amorphous SiO$_2$ with 4.1 OH/nm², band of the antisymmetric C-H stretch of CH3 bonded to N (the lower in wavenumber of 2 such; 3 modes per cell) at the reacting site before the step O-H* + O-Hf(NEtMe)3* → (O)2Hf(NEtMe)2* + HNEtMe (earlier: Hf(NEtMe)4 binds at O-H and loses NEtMe as HNEtMe), lateral cell size 1.5 nm² | rev-vdW-DF2 (remark: one small patch, and a learned potential made the glass) | d$_{avg}$ of the bonds involved in the stretching mode 1.109 Å
2×1 Si(001) surface (clean except at the reaction site), band of the Si-H stretch of SiH bonded to three Si (one mode per cell) at the reacting site after the step SiH2* → SiH* + H* (bridging neighbouring atoms of two dimers in one row (Si and Ge)), lateral cell size 2.4 nm² | r2SCAN+rVV10 (remark: the product may have lower forms) | d$_{avg}$ of the bonds involved in the stretching mode 1.492 Å | Cartesian interatomic force constant along the bond 16.1 eV/Å²
β-Si$_3$N$_4$(0001) functionalized with NH$_2$ at 6.0/nm² and NH at 6.0/nm², band of the symmetric N-H stretch of weakly hydrogen-bonded NH2 bonded to Si (5 modes per cell) at the reacting site before the step N-H* + Hf(NMe2)4 → N-Hf(NMe2)3* + HNMe2, lateral cell size 1.5 nm² | r2SCAN+rVV10 | d$_{avg}$ of the bonds involved in the stretching mode 1.011 Å | Cartesian interatomic force constant along the bond 41.8 eV/Å² | d$_{HB}$(H···N) 2.24 Å